First-principles data

With rev-vdW-DF2, we obtain for BH2I on the (111) surface of molybdenum (remark: some starts fell apart, so it may be short-lived) a shortest bond from adsorbate I to surface Mo of 2.90 Å, a B-H bond length within the adsorbate of 1.19 Å and a B-I bond length within the adsorbate of 2.14 Å.